a-InGaZnO4 (6.9 OH/nm²), C atom (bonded to 3 H and Al; one of 2 alike) of intact adsorbed AlMe2(OiPr), θ = 0.86 nm⁻² by r²SCAN on r²SCAN+rVV10 geometries (remark: one small patch, and a learned potential made the glass; the surface is metastable, as it has a lower form; a bond of the surface opens) -> Bader charge of C (ground state) -0.58 e, Bader charge of C (with the core hole, counting its charge) -1.34 e, adsorbate's gain of Bader electrons with the core hole (which overstates the charge transfer) 0.10, range of the initial-state C 1s shifts over the like atoms (highest less lowest) 0.32 eV